Calculated properties

With r²SCAN, we obtain for ScHf2Co2 (space group P4/mbm) a log moment slope with log volume of 2.40 and a hydrostatic bulk modulus of 119 GPa.
Calculations on CsYbS2 (space group P63/mmc) with r2SCAN+rVV10 yield a log moment slope with log volume of -0.11 and a hydrostatic bulk modulus of 45.1 GPa.